Q: What does PBEsol ΔSCF on r²SCAN+rVV10 geometries give for a C atom (bonded to H, 2 C and Hf; C-C 1.40 to 1.43 Å, C-Hf 2.50 Å; one of 3 alike) of intact adsorbed Hf(MeCp)2Me(OMe) on clean Ru(0001) (adsorbed at an areal density of 0.63/nm²) (remark: its lab check passed, but had no case like this; partly dissociated, with a bond stretched by over 18%; at best metastable, as a reacted form is lower)?
A: The binding energy of the C 1s photoemission line (zero at the Fermi level, calibrated using one measured line) is 284.51 eV.

Task: estimate the DFT (r2SCAN) result for an O atom (neighbours Zn at 1.92 Å (which has 4 O), Zn at 2.00 Å (4 O), In at 2.05 Å (6 O)) in amorphous mixed oxide of indium, gallium and zinc in the atomic proportions 2:1:2 (non-defective cell, melt-quench realization 7) (remark: not checked against measurements; a learned potential made the glass).
Answer: O 1s binding energy shift without final-state effects, relative to the O average in the defect-free film -0.50 eV